DFT results

crystal	system	theory	remark	a_iso(⁷³Ge) [MHz]	⁷³Ge anisotropic hf coupling A_aniso (A∥ = A_iso + 2A_aniso) [MHz]
diamond-cubic germanium	V_Ge-Sb_Ge associate, at the measured lattice, charge -2, spin 1/2, about Cs symmetry, nucleus: Ge with 4 Ge at 2.45 to 2.46 Å, 4.3 Å from the atom with the most spin, mean of 2 alike	r2SCAN on HSE06 geometries	probably depends on the cell's size; the isotropic part lacks core polarization	-4.20	-1.07